[r2SCAN+U] Cs2RbVOF5 in #107: zz component of the O electric-field-gradient tensor in its principal axis system = -2.47 ×10²¹ V/m², EFG asymmetry parameter η at the O site = 0.00, modulus of the oxygen nuclear quadrupole coupling e²Qq/h = 1.53 MHz, position of the highest-frequency peak in the oxygen NQR spectrum = 0.458 MHz
[r2SCAN+rVV10 shifted to the HSE06 gap] KBaAuS2 in #13: E_onset (direct absorption, α = 1/μm) = 3.44 eV, theoretical onset–gap separation (E_onset − E_gap) = 0.26 eV, E_onset (direct absorption, α = 10/μm) = 3.72 eV, direct absorption coefficient at 589 nm = 0.00 per μm, limiting efficiency of a 0.5-micrometre-thick solar cell based on the direct absorption spectrum = 1.4 %
[r2SCAN+U+rVV10] TlAgMnCl5 in P-1: dNN(Ag–Cl) = 2.40 Å, dNN(Mn–Cl) = 2.46 Å, dNN(Tl–Cl) = 3.22 Å
[r²SCAN] CaRhGa2 in #63: real part ε1 of the complex permittivity for 633 nm light = -6.7, imaginary permittivity ε″ at 633 nm = 9.0
[r²SCAN] Cu2FeAl in #123: E_f = -0.11 eV/atom
[r²SCAN] MgIn3 in #123: cell volume per atom = 24.5 A^3/atom
[r2SCAN+rVV10] C13H18N2OS in #9: dNN(H–N) = 1.03 Å, dNN(C–H) = 1.08 Å, dNN(C–N) = 1.35 Å, dNN(C–O) = 1.36 Å, shortest C–C bond length = 1.38 Å, dNN(C–S) = 1.70 Å
[r²SCAN] GdRh2In in P4/mmm: wavelength of the dip in R(λ) = 390 nm, dip reflectance = 38 %